Simulation summary

Ta2PtTe5Se (space group No. 8)
functional: SevenNet-0 (machine-learned potential)
remark: doubtful: it includes the strain energy of another functional's geometry
PtTa2Se6–PtTa2Te6 mixing energy (C2/m endmembers as reference): -1.660 meV atom⁻¹